Simulation summary

| Crystal | Symmetry | System | Theory | Remark | Result |
|---|---|---|---|---|---|
| Mn3B2 | No. 127 | (1 0 1) slab, film thickness 3.8 Å | r2SCAN | doubtful | work function 4.25 eV |
| HfNbMn2 | No. 225 | (1 1 0) slab, film thickness 4.3 Å | HISS | - | net moment 0.93 μB/atom |